Simulation summary

Calculations on Cu3Ge [I4/mmm] with G0W0@r2SCAN yield a τe at 2 eV (G₀W₀) of 13.6 fs, an inelastic mean free path of electrons at 2 eV from one-shot GW of 16.0 nm, an inelastic mean free path of electrons at 5 eV from one-shot GW of 3.7 nm, a G0W0 quasiparticle lifetime of holes 2 eV below the Fermi level of 21.1 fs and a G0W0 hole inelastic mean free path at 2 eV of 6.0 nm.
Calculations on AcMg2Bi2 [No. 164] (start: r²SCAN) with G0W0@r2SCAN yield a τe at 2 eV (G₀W₀) of 4.2 fs, an inelastic mean free path of electrons at 2 eV from one-shot GW of 2.4 nm, a G0W0 quasiparticle lifetime of holes 2 eV below the Fermi level of 18.6 fs, a G0W0 hole inelastic mean free path at 2 eV of 7.6 nm and an inelastic mean free path of electrons at 5 eV from one-shot GW of 0.7 nm.
Calculations on BaCa2 [No. 164] (start: r²SCAN) with G0W0@r2SCAN yield a τe at 2 eV (G₀W₀) of 2.5 fs, an inelastic mean free path of electrons at 2 eV from one-shot GW of 0.9 nm, a G0W0 quasiparticle lifetime of holes 2 eV below the Fermi level of 1.3 fs, a G0W0 hole inelastic mean free path at 2 eV of 0.8 nm and an inelastic mean free path of electrons at 5 eV from one-shot GW of 0.2 nm.
Calculations on Rh2Si [No. 225] with G0W0@r2SCAN yield a τe at 2 eV (G₀W₀) of 8.2 fs, an inelastic mean free path of electrons at 2 eV from one-shot GW of 6.7 nm, an inelastic mean free path of electrons at 5 eV from one-shot GW of 2.3 nm, a G0W0 quasiparticle lifetime of holes 2 eV below the Fermi level of 3.0 fs and a G0W0 hole inelastic mean free path at 2 eV of 1.0 nm.
With G0W0@r2SCAN, we obtain for CrB-type YSi [Cmcm] a τe at 2 eV (G₀W₀) of 6.4 fs, an inelastic mean free path of electrons at 2 eV from one-shot GW of 4.1 nm, an inelastic mean free path of electrons at 5 eV from one-shot GW of 0.9 nm, a G0W0 quasiparticle lifetime of holes 2 eV below the Fermi level of 7.7 fs and a G0W0 hole inelastic mean free path at 2 eV of 1.9 nm.
With G0W0@r2SCAN, we obtain for CuSi2 [Fm-3m] a τe at 2 eV (G₀W₀) of 11.5 fs, an inelastic mean free path of electrons at 2 eV from one-shot GW of 15.1 nm, an inelastic mean free path of electrons at 5 eV from one-shot GW of 3.7 nm, a G0W0 quasiparticle lifetime of holes 2 eV below the Fermi level of 13.7 fs and a G0W0 hole inelastic mean free path at 2 eV of 13.2 nm.
With G0W0@r2SCAN, we obtain for Zr5Sn3S [No. 193] a τe at 2 eV (G₀W₀) of 6.4 fs, an inelastic mean free path of electrons at 2 eV from one-shot GW of 1.6 nm, an inelastic mean free path of electrons at 5 eV from one-shot GW of 0.4 nm, a G0W0 quasiparticle lifetime of holes 2 eV below the Fermi level of 7.2 fs and a G0W0 hole inelastic mean free path at 2 eV of 1.5 nm.
With G0W0@r2SCAN, we obtain for Zr2Te3 [No. 148] a τe at 2 eV (G₀W₀) of 2.7 fs, an inelastic mean free path of electrons at 2 eV from one-shot GW of 0.5 nm, an inelastic mean free path of electrons at 5 eV from one-shot GW of 0.9 nm, a G0W0 quasiparticle lifetime of holes 2 eV below the Fermi level of 9.0 fs and a G0W0 hole inelastic mean free path at 2 eV of 3.4 nm.
With G0W0@r2SCAN, we obtain for IST [No. 71] (start: r²SCAN) a τe at 2 eV (G₀W₀) of 9.0 fs, an inelastic mean free path of electrons at 2 eV from one-shot GW of 6.4 nm, a G0W0 quasiparticle lifetime of holes 2 eV below the Fermi level of 7.6 fs, a G0W0 hole inelastic mean free path at 2 eV of 5.1 nm and an inelastic mean free path of electrons at 5 eV from one-shot GW of 2.2 nm.
With G0W0@r2SCAN, we obtain for SnGe2Te4 [R-3m] (start: r²SCAN) a τe at 2 eV (G₀W₀) of 17.7 fs, an inelastic mean free path of electrons at 2 eV from one-shot GW of 9.8 nm, a G0W0 quasiparticle lifetime of holes 2 eV below the Fermi level of 4.4 fs, a G0W0 hole inelastic mean free path at 2 eV of 3.2 nm and an inelastic mean free path of electrons at 5 eV from one-shot GW of 1.7 nm.
Calculations on HgBi2 [No. 164] with G0W0@r2SCAN yield a τe at 2 eV (G₀W₀) of 10.0 fs, an inelastic mean free path of electrons at 2 eV from one-shot GW of 14.2 nm, an inelastic mean free path of electrons at 5 eV from one-shot GW of 2.5 nm, a G0W0 quasiparticle lifetime of holes 2 eV below the Fermi level of 8.8 fs and a G0W0 hole inelastic mean free path at 2 eV of 7.4 nm.
With G0W0@r2SCAN, we obtain for SnBi2Sb2 [No. 166] a τe at 2 eV (G₀W₀) of 8.9 fs, an inelastic mean free path of electrons at 2 eV from one-shot GW of 12.7 nm, an inelastic mean free path of electrons at 5 eV from one-shot GW of 2.6 nm, a G0W0 quasiparticle lifetime of holes 2 eV below the Fermi level of 7.4 fs and a G0W0 hole inelastic mean free path at 2 eV of 8.2 nm.
Calculations on Cu3Ag [No. 129] with G0W0@r2SCAN yield a τe at 2 eV (G₀W₀) of 12.2 fs, an inelastic mean free path of electrons at 2 eV from one-shot GW of 16.4 nm, an inelastic mean free path of electrons at 5 eV from one-shot GW of 2.9 nm, a G0W0 quasiparticle lifetime of holes 2 eV below the Fermi level of 22.5 fs and a G0W0 hole inelastic mean free path at 2 eV of 2.5 nm.
With G0W0@r2SCAN, we obtain for TiNbS3 [No. 148] (start: r²SCAN) a τe at 2 eV (G₀W₀) of 2.3 fs, an inelastic mean free path of electrons at 2 eV from one-shot GW of 0.3 nm, a G0W0 quasiparticle lifetime of holes 2 eV below the Fermi level of 8.8 fs, a G0W0 hole inelastic mean free path at 2 eV of 2.9 nm and an inelastic mean free path of electrons at 5 eV from one-shot GW of 0.3 nm.
Calculations on Zr2GaN [P63/mmc] with G0W0@r2SCAN yield a τe at 2 eV (G₀W₀) of 7.6 fs, an inelastic mean free path of electrons at 2 eV from one-shot GW of 3.3 nm, an inelastic mean free path of electrons at 5 eV from one-shot GW of 0.6 nm, a G0W0 quasiparticle lifetime of holes 2 eV below the Fermi level of 7.9 fs and a G0W0 hole inelastic mean free path at 2 eV of 2.2 nm.
Calculations on TaWN2 [No. 187] (start: r²SCAN) with G0W0@r2SCAN yield a τe at 2 eV (G₀W₀) of 5.3 fs, an inelastic mean free path of electrons at 2 eV from one-shot GW of 2.3 nm, a G0W0 quasiparticle lifetime of holes 2 eV below the Fermi level of 16.9 fs, a G0W0 hole inelastic mean free path at 2 eV of 6.1 nm and an inelastic mean free path of electrons at 5 eV from one-shot GW of 0.7 nm.